Formula & Method & Remark & Energy of the doublet relative to the quartet [kJ/mol] \\
\hline
gaseous IrCl4 & ωB97M-V//PBE0-D3(BJ) & a ground state's spin is unsure & 17.3 \\
gaseous RhHF5 & ωB97M-V//ωB97X-D3(BJ) & the doublet is spin-contaminated, so the true gap may be twice this; a species has a lower, rearranged form & 28.7 \\
gaseous TiEt & ωB97M-V//PBE0-D3(BJ) & a ground state's spin is unsure & 17.0 \\
gaseous Co(OSi(OH)3)Cp & r2SCAN-D4//ωB97X-D3(BJ) & - & -0.1 \\